Simulation summary

1. Pm3̄m HfRu(110)/P6₃/mmc MgMoN₂(0001) contact: r²SCAN+rVV10 with HSE06 band edges (remark: this method failed a lab check: a barrier's change between two metals on one substrate) n-type barrier height 1.55 eV, p-type barrier height -0.27 eV